| Compound | Symmetry | System | Functional | Remark | Highest Γ-point phonon frequency [1/cm] |
|---|---|---|---|---|---|
| PbCd₃Se₄ | R3m, #160 | on the lattice of Cd3HgSe4 | DFT-HSE06 | without LO-TO splitting | 213 |
| Ni₅SiAs | P4/mmm, #123 | +1% uniaxial strain along [001], other dimensions held | DFT-r2SCAN | without LO-TO splitting | 322 |
| half-Heusler NbFeBi | F-43m | - | DFT-PBEsol | without LO-TO splitting | 250 |
| MoGeO₂ | R3̄m, #166 | -3% uniaxial strain along [11-20] | DFT-PBEsol | without LO-TO splitting | 591 |